Calculated properties

LAK on r2SCAN geometries run on amorphous Ga-Zn-O with Ga:Zn = 2:1, O atom (bonded to 3 Ga at 1.84 to 2.00 Å), defect-free, melt-quenched sample 8 (remark: such values missed their lab check; a learned potential made the glass) finished: quadrupole coupling C_Q of ¹⁷O = 4.04 MHz
r2SCAN+rVV10 run on TiO₂-terminated tetragonal SrTiO₃(001), initially bare, with 9.9 O per nm² each replaced by 2 F, 1.21 nm² surface cell (remark: a rebuilt layer, which a real surface needn't reach; from a provisional projection; the slab may be too thin) finished: mean ICOHP of the intact back bonds to O before the modification (surface Ti bonded to 1 F of the added atoms) = -4.80 eV, mean ICOHP of the intact back bonds to O after the modification (surface Ti bonded to 1 F of the added atoms) = -4.80 eV
optB88-vdW//rev-vdW-DF2 run on hydrogen loss from adsorbed SiHBr₃ (SiHBr₃* → SiBr₃* + H*) on the Mo/Si-terminated (110) slab of tetragonal MoSi₂ (remark: not checked against measurements) finished: reaction energy (each species adsorbed separately) = 0.05 eV
r2SCAN+rVV10 run on polar orthorhombic (Pca21) HfO2 with Ba on 6.25% of the cation sites and Ta on 12.5% of the cation sites, stress-free, one quasi-random Hf26Ta4Ba2O64 cell finished: volume per cation site = 33.80 Å³, mean polar displacement of the anions from their fluorite sites = 0.298 Å
r2SCAN with half a core hole run on amorphous In-Ga-O with In:Ga = 3:1, O atom (neighbours In at 2.09 Å (which has 5 O), In at 2.14 Å (6 O), In at 2.20 Å (6 O), In at 2.31 Å (6 O)), quenched, defect-free, sample ID 8, 1 eV broadening applied, energy calibrant: measured ZnO peak (remark: not checked against measurements; a learned potential made the glass) finished: peak cross-section of the O K-edge absorption (1st of 3 peaks) = 1.22 Mb, peak cross-section of the O K-edge absorption (2nd of 3 peaks) = 1.05 Mb, peak cross-section of the O K-edge absorption (3rd of 3 peaks) = 1.02 Mb
rev-vdW-DF2 run on antiparallel bilayer of GaSe-type AlSe on GaSe in AbbA BaaB stacking, stacking notation starts at the bottom, capitals mark anions, common in-plane lattice imposed on the layers (remark: not checked against measurements) finished: electrostatic potential step (vacuum above minus below) = 30.1 mV, interlayer shear mode of rigid layers = 13.5 cm-1, interlayer breathing mode of rigid layers = 28.2 cm-1
LDA on r2SCAN+rVV10 geometries run on short-circuited Ru(0001)/wurtzite AlN(0001)/Ru(0001) capacitor, 8 cation planes thick, hcp Ru strained to fit the film, abrupt single-domain model, with 1 N added for each outermost cation at its top interface (remark: not checked against measurements; such voltages were far off in lab checks, mostly with the wrong sign) finished: built-in voltage (top electron barrier minus bottom, at zero displacement field) = 0.09 V
HSE06+rVV10 on r2SCAN+rVV10 geometries run on single Sc atom on freestanding 1T-TiS₂ monolayer with two S vacancies at nearest sites on opposite faces (remark: not checked against measurements; the empty opening is metastable; assumes that the spin changes freely; at its deepest site the atom has taken the place of one Ti, which it pushed off) finished: barrier to pass through the sheet from its deepest site = 1.21 eV